Computed values

| crystal | space group | system | method | result |
|---|---|---|---|---|
| WMo3S4Se4 | No. 156 | - | PBE+D3(BJ) | length of lattice vector a 3.212 Å; c-axis length 24.85 Å |
| Al2GaBNP3 | No. 38 | substitutional O on the N site, 1 of 4 replaced | GGA-PBEsol | length of lattice vector a 3.534 Å; unit-cell parameter b 7.066 Å; c-axis length 10.06 Å; mean distance between the dopant and its 4 nearest neighbours 2.129 Å; relative change in volume per atom 1.087 % |
| indium gallium antimonide (InGaSb2) | No. 1 | - | r²SCAN | length of lattice vector a 6.330 Å; unit-cell parameter b 7.751 Å; c-axis length 8.990 Å |
| hafnium titanium niobium nitride (HfTi2NbN4) | No. 2 | - | r²SCAN | length of lattice vector a 3.067 Å; unit-cell parameter b 5.324 Å; c-axis length 5.392 Å |